DFT results

r²SCAN+rVV10 run on Rb3(SH)S [No. 14] finished: magnetic moment = 0.0 μB per atom
r²SCAN+D4 run on tungstyl chloride [No. 26] finished: magnetic moment = 0.0 μB per atom
r²SCAN run on MgZn3O4 [No. 215] finished: magnetic moment = 0.0 μB per atom
r²SCAN run on tin hexathiohypodiphosphate [No. 14] finished: magnetic moment = 0.0 μB per atom